Simulation summary

1. missing O atom with F added, near the boundary of amorphous Al2O3 on amorphous InGaZnO4, 2.5 Å from interface 2 on the amorphous InGaZnO4 side: DFT-HSE06 (remark: one site in one model; shallow levels aren't counted) stable charge state q for any EF in the a-InGaZnO4 gap 1 e
2. near-interfacial V_O in model 2 of an amorphous SiO2/InGaZnO4 bilayer, both layers amorphous, 3.0 Å from interface 2 in a-SiO2, coordinated by 2 Si: DFT-r2SCAN (remark: one site in one model; shallow levels aren't counted) stable charge state q for any EF in the a-InGaZnO4 gap 2 e
3. Sn substituting for Ga near the a-HfO2/a-InGaZnO4 interface, 2.9 Å from interface 1 on the amorphous InGaZnO4 side: DFT-r2SCAN (remark: one site in one model; shallow levels aren't counted) stable charge state q for any EF in the a-InGaZnO4 gap 1 e